Simulation summary

Crystal  Space group  Case  Theory  Result
monoclinic LiNaSe2Zn(010) surface  C2/m  film 8.1 angstroms in thickness  optB88-vdW  electron affinity (EA) 3.36 eV
Sr2Ni3  Immm  -  PET-OMat-S (machine-learned potential)  formation energy -0.01 eV/atom
Ba2MgF6  I4/mmm  (100) surface, 6.0 Å film  HSE12s+SOC  calculated energy gap 8.25 eV
trigonal BiGaHRb  P3m1  -  AM05  calculated occupied-unoccupied gap 0.000 eV